DFT results

compound & system & method & mean bond length of Ga (inside a domain) [Å] & mean bond length of Ga (at the wall) [Å] & mean bond length of Ga (at the moving wall's transition state) [Å] \\
\hline
the 180° domain wall on (31-40) in wurtzite GaN & an IDB* with a kink every 3½ cells, whose step moves those kinks, at -4% biaxial strain across the polar axis & r²SCAN+rVV10 & 1.906 & 1.896 & 1.894 \\